DFT results

According to r2SCAN meta-GGA, NbSiC2 (Pm) has a density of 4.906 g/cm³, a mean distance to the nearest neighbour of 1.941 Å, a lattice constant a of 5.669 Å, a lattice constant b of 3.204 Å, a lattice constant c of 13.51 Å and a β of the conventional cell of 91.12 °. According to LAK, GaAlAsP (Cm) (+3% uniaxial strain along [100]) has a calculated band gap of 2.01 eV. According to DFT (PBEsol), LaYAl2O6 (I-42m) ((001) in-plane biaxial strain of +0.8%) has a mean electron mass of 0.64 m_e. At the r2SCAN meta-GGA level, Si5C3 (Pm) (pressurized to 12 GPa) shows a lattice constant a of 4.879 Å, a lattice constant b of 2.692 Å, a lattice constant c of 6.771 Å, a density of 3.379 g/cm³, a mean distance to the nearest neighbour of 1.817 Å and a shortest distance from Si to its first shell of neighbours of 1.813 Å.